At the DFT-PBEsol level, Ru at the Σ3 (110) twist grain boundary in bcc Mo (one solute atom per 0.84 nm²) (remark: only its sign in r2SCAN was checked against measurements) shows a Rice-Wang change in work of separation per solute atom, solute at its most stable site on either fracture surface (negative if embrittling) of -0.16 eV.

At the DFT (r2SCAN) level, W at the coincidence boundary between Mo (001) and TiN (001) (one solute atom per 0.79 nm², matched at 8:9 surface cells, rotated by 45°, TiN strained by -0.7% and -0.7%) (remark: this method missed its lab check; an idealized interface, with no sites tried inside the TiN) shows a Rice-Wang change in cleavage work per impurity atom (negative when embrittling), impurity left on the Mo side of the cleaved interface of -0.14 eV and a change in the Griffith work of interfacial separation due to the solute (solute on the Mo fracture surface) of -0.03 J/m^2.

According to DFT-PBEsol, B at the Ru(0001)/β-Si3N4(0001) coincidence interface (one solute atom per 1.58 nm², matched at 25:3 surface cells, rotated by 30°, Si3N4 strained by 2.6% and 2.6%) (remark: the same calculation in r2SCAN missed its lab check; an idealized interface, with no sites tried inside the Si3N4) has a Rice-Wang change in cleavage work per impurity atom (negative when embrittling), impurity left on the Ru side of the cleaved interface of 0.63 eV.

At the DFT (r2SCAN) level, F at the Rh/TaN coincidence phase boundary, (111) plane of Rh against the N-terminated (0001) plane of WC-type TaN (one solute atom per 1.00 nm², matched at 16:13 surface cells, rotated by 13.9°, TaN strained by 1.5% and 1.5%) (remark: this method missed its lab check; an idealized interface, with no sites tried inside the TaN; the fracture surfaces are metastable; the host has moments that may be an artifact) shows a Rice-Wang change in cleavage work per impurity atom (negative when embrittling), impurity left on the Rh side of the cleaved interface of -1.93 eV and a change in the Griffith work of interfacial separation due to the solute (solute on the Rh fracture surface) of -0.31 J/m^2.

At the DFT (r2SCAN) level, Mg at the Al(111)/TiN(111) coincidence interface with Ti-terminated TiN (one solute atom per 0.90 nm², matched at 13:12 surface cells, rotated by 16.1°, TiN strained by -1.7% and -1.7%) (remark: this method missed its lab check; an idealized interface, with no sites tried inside the TiN; the fracture surfaces are metastable; the conductor would break within itself first) shows a Rice-Wang embrittlement energy per solute atom, signed negative for embrittlers and positive for cohesion enhancers, solute ending up on the TiN fracture surface of -0.31 eV and a solute-induced change in the work of separation per unit area, with the solute left on the TiN fracture surface of -0.06 J/m^2.

At the RPBE level, substitutional Cu on the Sc site at the Σ5 (310)[001] symmetric tilt grain boundary in L1₂-ordered Al3Sc (one solute atom per 1.06 nm²) (remark: not checked against measurements) shows a change in Griffith work of interfacial separation per solute atom (Rice-Wang, negative if embrittling), solute kept at the site where cleavage finds it of -0.11 eV.

According to DFT-PBEsol, a Zr_Al substitutional defect at the Σ9 (221)[1-10] symmetric tilt GB in NiAl (CsCl type) (one solute atom per 0.74 nm²) (remark: not checked against measurements; the cut leaves faces that lie above the crystal's plain ones) has a Rice-Wang change in work of separation per solute atom, solute at its most stable site on either fracture surface (negative if embrittling) of -0.01 eV.

At the RPBE level, H at the Mo/TaN coincidence phase boundary, (110) plane of Mo against the N-terminated (0001) plane of WC-type TaN (one solute atom per 1.05 nm², matched at 15:14 surface cells, rotated by 0.4°, TaN strained by 1.4% and -0.7%) (remark: the same calculation in r2SCAN missed its lab check; an idealized interface, with no sites tried inside the TaN; the fracture surfaces are metastable) shows a Rice-Wang change in cleavage work per impurity atom (negative when embrittling), impurity left on the Mo side of the cleaved interface of -0.64 eV.

At the RPBE level, Cl substituting for Al at the coincidence interface of NiAl(110) with O-terminated α-quartz SiO2(0001) (one solute atom per 1.74 nm², matched at 15:8 surface cells, rotated by 30°, SiO2 strained by 2.9% and 0.8%) (remark: the same calculation in r2SCAN missed its lab check; an idealized interface, with no sites tried inside the SiO2; the partner has distorted; a lower, rearranged form isn't counted; the conductor would break within itself first; the fracture surfaces are metastable; the bare oxygen-rich face may have a lower form) shows a Rice-Wang embrittlement energy per solute atom, signed negative for embrittlers and positive for cohesion enhancers, solute ending up on the NiAl fracture surface of -2.38 eV.

According to DFT-PBEsol, chlorine impurity at the CSL Σ3 (112)[1-10] symmetric tilt boundary in face-centred cubic copper (one solute atom per 0.63 nm²) (remark: only its sign in r2SCAN was checked against measurements) has a Rice-Wang change in work of separation per solute atom, solute at its most stable site on either fracture surface (negative if embrittling) of -3.35 eV.

According to DFT-PBEsol, interfacial O at coincident Cu(111)/Ti(0001) (one solute atom per 0.66 nm², matched at 4:3 surface cells, rotated by 30°, Ti strained by -0.6% and -0.6%) (remark: the same calculation in r2SCAN missed its lab check; an idealized interface, with no sites tried inside the Ti; the conductor would break within itself first) has a Rice-Wang change in cleavage work per impurity atom (negative when embrittling), impurity left on the Cu side of the cleaved interface of 2.74 eV.

At the RPBE level, S at the coincidence interface of Ir(111) with Si-terminated 3C-SiC(111) (one solute atom per 0.77 nm², matched at 4:3 surface cells, rotated by 30°, SiC strained by 1.9% and 1.9%) (remark: the same calculation in r2SCAN missed its lab check; an idealized interface, with no sites tried inside the SiC; the conductor would break within itself first) shows a Rice-Wang change in cleavage work per impurity atom (negative when embrittling), impurity left on the Ir side of the cleaved interface of -3.60 eV.

At the DFT-PBEsol level, Ru in fcc Ir at the Σ = 11 symmetric tilt boundary, GB plane (113), rotation axis [1-10] (one solute atom per 0.86 nm²) (remark: only its sign in r2SCAN was checked against measurements) shows a Rice-Wang change in work of separation per solute atom, solute at its most stable site on either fracture surface (negative if embrittling) of -0.03 eV.

At the DFT-PBEsol level, the C_Si substitutional defect at the coincidence-site-lattice interface of Si-terminated CoSi2(111) with β-phase Si3N4(0001) (one solute atom per 0.49 nm², matched at 4:1 surface cells, rotated by 0°, Si3N4 strained by -1.2% and -1.2%) (remark: the same calculation in r2SCAN missed its lab check; an idealized interface, with no sites tried inside the Si3N4; the fracture surfaces are metastable) shows a Rice-Wang embrittlement energy per solute atom, signed negative for embrittlers and positive for cohesion enhancers, solute ending up on the CoSi2 fracture surface of 0.36 eV.

At the DFT-PBEsol level, interstitial N at the coincidence interface of tetragonal WSi2(110) with N-terminated TiN(111) (one solute atom per 0.71 nm², matched at 4:9 surface cells, rotated by 0.2°, TiN strained by 1.2% and 0.4%) (remark: the same calculation in r2SCAN missed its lab check; an idealized interface, with no sites tried inside the TiN; the fracture surfaces are metastable) shows a Rice-Wang embrittlement energy per solute atom, signed negative for embrittlers and positive for cohesion enhancers, solute ending up on the TiN fracture surface of 0.85 eV.

At the DFT-PBEsol level, Ir-site P at the [1-10] symmetric tilt Σ3 (111) grain boundary in CsCl-type IrAl (one solute atom per 0.62 nm²) (remark: not checked against measurements; the fracture surfaces are metastable) shows a Rice-Wang change in work of separation per solute atom, solute at its most stable site on either fracture surface (negative if embrittling) of -2.56 eV.